Computed values

We ran PET-OMat-S (machine-learned potential) on Ba2Mg4Ni2ZnCd in P4mm and found that its lowest zone-centre optic mode frequency (negative when imaginary) is 27.23 cm^-1.
When the calcium mercury oxide Ca₃HgO in Pm3̄m is calculated with PBEsol, the lowest zone-centre optic mode frequency (negative when imaginary) is 81.27 cm^-1.
We ran PET-OMat-S (machine-learned potential) on NbMo₃ intermetallic in P2₁/m and found that its lowest zone-centre optic mode frequency (negative when imaginary) is -90.24 cm^-1.
We ran MACE-MPA-0 (machine-learned potential) on AgCu₂PSe₄ in P4̄2m and found that its lowest zone-centre optic mode frequency (negative when imaginary) is 25.36 cm^-1.
When InAl₄P₄Sb in Imm2 is calculated with SevenNet-l3i5 (machine-learned potential), the lowest zone-centre optic mode frequency (negative when imaginary) is 57.60 cm^-1.
When ZrMo₂ intermetallic in Fd3̄m (with the lattice vectors of ZrCo₂) is calculated with MACE-MPA-0 (machine-learned potential), the lowest zone-centre optic mode frequency (negative when imaginary) is 119.9 cm^-1.
When the cobalt indium titanium oxide CoIn₂TiO₆ in R3 is calculated with CHGNet 0.3.0 (machine-learned potential), the lowest zone-centre optic mode frequency (negative when imaginary) is 88.78 cm^-1.
When the ytterbium tantalum oxide Yb₆TaO₁₂ in R3̄ is calculated with MACE-MPA-0 (machine-learned potential) (remark: doubtful: this method may have relaxed the cell to another structure than the given one), the lowest zone-centre optic mode frequency (negative when imaginary) is 69.63 cm^-1.
When the neptunium sulfide NpS₂ in P4/nmm is calculated with MACE-MPA-0 (machine-learned potential), the lowest zone-centre optic mode frequency (negative when imaginary) is 58.56 cm^-1.
When Al₅WCo₄ intermetallic in P4/mmm is calculated with PBEsol, the lowest zone-centre optic mode frequency (negative when imaginary) is 79.12 cm^-1.
When VMnIrRh intermetallic in Pmmm is calculated with LDA, the lowest zone-centre optic mode frequency (negative when imaginary) is 123.9 cm^-1.
When the strontium aluminum germanide SrAlGe in P6̄m2 is calculated with PET-OMAD-S (machine-learned potential), the lowest zone-centre optic mode frequency (negative when imaginary) is 35.52 cm^-1.
We ran MACE-MPA-0 (machine-learned potential) on Rh₆ZnPt intermetallic in Cmmm and found that its lowest zone-centre optic mode frequency (negative when imaginary) is 97.78 cm^-1.
We ran PET-MAD-S 1.6+D3(BJ) (machine-learned potential) on ZrSn₂S₄Se₂ in C2/m and found that its lowest zone-centre optic mode frequency (negative when imaginary) is 40.53 cm^-1.
When V4Cu5O12 in C2/c is calculated with MACE-MPA-0 (machine-learned potential), the lowest zone-centre optic mode frequency (negative when imaginary) is 67.21 cm^-1.
We ran Tersoff (force field) on hexagonal-diamond germanium and found that its lowest zone-centre optic mode frequency (negative when imaginary) is 110.9 cm^-1.
When MnRh2In in P4/mmm (+2% biaxial strain in the (001) plane, other dimensions held) is calculated with SevenNet-0 (machine-learned potential), the lowest zone-centre optic mode frequency (negative when imaginary) is 106.8 cm^-1.
When Ag₂MgGeSe₃Te in Cm is calculated with PET-OMat-S (machine-learned potential), the lowest zone-centre optic mode frequency (negative when imaginary) is 27.68 cm^-1.
We ran PBEsol on La3Au2 in P4/mbm and found that its lowest zone-centre optic mode frequency (negative when imaginary) is 16.77 cm^-1.
We ran r2SCAN on Ga3PAs2 in I-4m2 and found that its lowest zone-centre optic mode frequency (negative when imaginary) is 76.44 cm^-1.
We ran PET-OMat-S (machine-learned potential) on Ni3Au2AgPb2 in Amm2 and found that its lowest zone-centre optic mode frequency (negative when imaginary) is 32.35 cm^-1.
When the chromium iron telluride CrFe₂Te₄ in C2/m is calculated with MACE-MPA-0 (machine-learned potential), the lowest zone-centre optic mode frequency (negative when imaginary) is 59.36 cm^-1.
We ran PBEsol on Ba₂GeS₃ in C2/c and found that its lowest zone-centre optic mode frequency (negative when imaginary) is -91.91 cm^-1, its optical absorption threshold at 10 per micron is 2.597 eV, its reflectance R at λ = 589 nm is 27.12 %, its n(589 nm) is 3.174, its imaginary part of the refractive index at 589 nm is 0.002 and its imaginary part of the refractive index at 193 nm is 1.594.
We ran PBEsol on CsInZnF6 in P312 and found that its lowest zone-centre optic mode frequency (negative when imaginary) is 57.24 cm^-1.
We ran MEAM (force field) on Cr₅Co intermetallic in Cmmm and found that its lowest zone-centre optic mode frequency (negative when imaginary) is 93.96 cm^-1.
We ran HSE06 on Rh2B3 in P63/mmc and found that its lowest zone-centre optic mode frequency (negative when imaginary) is 107.1 cm^-1.
When the indium tungsten nitride InWN₃ in Pmc2₁ is calculated with PBEsol, the lowest zone-centre optic mode frequency (negative when imaginary) is 36.40 cm^-1, the optical absorption threshold at 10 per micron is 1.860 eV, the reflectance R at λ = 589 nm is 43.73 %, the n(589 nm) is 4.664, the imaginary part of the refractive index at 589 nm is 1.037 and the n(193 nm) is 2.188.
We ran PET-MAD-S 1.6+D3(BJ) (machine-learned potential) on HgBe3S3Te in P3m1 and found that its lowest zone-centre optic mode frequency (negative when imaginary) is 34.10 cm^-1.
When the strontium hafnium niobium selenide Sr₂HfNbSe₆ in P4/mmm is calculated with MACE-MPA-0 (machine-learned potential), the lowest zone-centre optic mode frequency (negative when imaginary) is -65.77 cm^-1.
When La2FeIr4Ga3 in P-4m2 is calculated with PET-OMat-S (machine-learned potential) (remark: not the ground state), the lowest zone-centre optic mode frequency (negative when imaginary) is 44.29 cm^-1.
We ran PBEsol on SnGe in P63mc and found that its lowest zone-centre optic mode frequency (negative when imaginary) is 29.18 cm^-1.
We ran PET-OMAD-S (machine-learned potential) on NbMo intermetallic in Pm3̄m (-1% uniaxial strain parallel to [110]) and found that its lowest zone-centre optic mode frequency (negative when imaginary) is 246.8 cm^-1.